According to r2SCANh, LaPaS4 in R-3m (remark: without LO-TO splitting) has a top zone-centre optical mode of 336 cm^-1.
According to r2SCAN+rVV10, Ca$_{4}$MnTe$_{5}$ in I$\bar{4}$ has a D$_{calc}$ of 3.47 g/cm^3, an energy relative to competing phases of 287 meV per atom and an atomisation energy per atom of 3.85 eV/atom.
At the r2SCAN+rVV10 level, the (101) surface of Sc3NiSn2 in Pnma shows an electron work function of 3.5 eV.
At the r2SCAN level, SrNi2Si2N in I4/mmm shows a cell volume per atom of 14 Å^3/atom.
According to r2SCAN, LiSrGe$_{2}$ in Pnma has a transport spin polarisation P$_{t}$ (negative for minority spin) of 0.00 %, a smallest principal value of the plasma frequency tensor of 1.38 eV, a highest Drude plasma frequency along any direction of 4.01 eV, a product of bulk resistivity and electron mean free path of 31.8 10⁻¹⁶ Ω m², a ρλ along the best axis of 21.6 10⁻¹⁶ Ω m² and a ρλ along the worst axis of 113.4 10⁻¹⁶ Ω m².
According to r2SCAN+U, Zn3CoFe8O16 in Cm has a total magnetic moment per atom of 0.0 Bohr magnetons per atom.
At the r2SCAN level, RbAuPb2 in Cmcm shows a total magnetic moment per atom of 0.0 Bohr magnetons per atom.
At the r2SCAN level, Sr$_{3}$Si$_{6}$O$_{9}$N$_{4}$ in P3 shows a bulk elastic modulus of 89 GPa.
At the r2SCAN+DMFT at 600 K with a fixed double counting, paramagnetic, from the conductivity under 0.5 eV level, Mn$_{3}$Si in I4/mmm (double counting: fixed, bands: r2scan, kelvin: 600, wavelength: 5000) shows a ħω_p (DMFT, σ(ω) integrated from 0 to 0.5 eV) of 4.32 eV.
According to r2SCAN with independent particles and HSE06's gap, at 589 nm, Ba$_{3}$W$_{2}$O$_{9}$ in C2/c (gap: HSE06, wavelength: 589, thickness: 500) has a refractive index n at 589 nm (below the direct band gap) of 2.161 and a refractive-index anisotropy Δn at 589 nm (when below the direct energy gap) of 0.106.
At the r2SCAN level, Sr$_{3}$Ga$_{2}$As$_{4}$ in C2/c shows a bulk elastic modulus of 48 GPa.
At the r2SCAN level, La2Pd3Al2 in Cmcm shows a phonon-limited resistivity at 300 K along the most conductive direction (r2SCAN) of 39.44 μΩ·cm.
According to r2SCAN, BaCuScS$_{3}$ in Cmcm has a D$_{calc}$ of 4.42 g/cm^3, an energy relative to competing phases of -67 meV per atom and an atomisation energy per atom of 5.02 eV/atom.
At the linear response in r2SCAN level, Ba6PdAu2 in Pnnm shows an EPC constant λ of 0.205.
At the r2SCAN+U level, GeVO$_{4}$ in I4$_{1}$md shows a shear elastic modulus of 142 GPa and a modulus of elasticity of 360 GPa.
At the r2SCAN+rVV10 level, ScTe in P6$_{3}$/mmc shows a hyperbolic bandwidth of 0.00 eV, a C*$_{ab}$ of 21, a lightness in CIE L*a*b* colour space of 55.6, a CIELAB a* of 20, a b* (yellowness/blueness) of 5 and a lowest plasma energy E$_{p}$ over electric-field directions of 1.75 eV.
According to r2SCAN, TaCoP in Pnma has a ΔH$_{f}$ of -0.8 eV/atom.
According to Boltzmann equation in r2SCAN+U, BiCo$_{2}$BP$_{2}$O$_{10}$ in P2$_{1}$/m (remark: without scattering by spins) has a lattice thermal conductivity anisotropy κ$_{max}$/κ$_{min}$ at 300 K (r2SCAN+U, BTE) of 1.23, a lowest directional κ$_{L}$ at 300 K (r²SCAN+U) of 3.15 W/(m·K) and a r2SCAN+U BTE lattice thermal conductivity κ$_{lat}$ at 300 K, averaged over x, y and z of 3.48 W/(m·K).
At the r2SCAN+rVV10 level, NaSiS$_{2}$ in P2/m shows a shear elastic modulus of 20 GPa and a modulus of elasticity of 50 GPa.
According to r2SCAN+rVV10, HoZnAsO in P4/nmm has a D$_{calc}$ of 7.98 g/cm^3 and an energy relative to competing phases of -39 meV per atom.
According to HSE06, Y$_{4}$Ga$_{2}$O$_{9}$ in P2$_{1}$/c has a calculated smallest direct band-gap energy E$_{g}$,dir of 5.33 eV.
According to r2SCAN, for the best-conducting or the mean polarisation, CaPd4Te2 in P42/mnm (remark: above a zero of ε1 at 1.75 eV that is too damped to count) has an E$_{pl}$ of the lowest plasmon mode (best-conducting or average polarization) of 14.36 eV.
According to r2SCAN+U, Zn$_{4}$V$_{2}$O$_{9}$ in P2$_{1}$ has a static dielectric constant ε$_{0}$ of 13.
According to r2SCAN+rVV10, the (110) surface of TaW in Cmmm has a surface formation energy of 3.7 J/m2.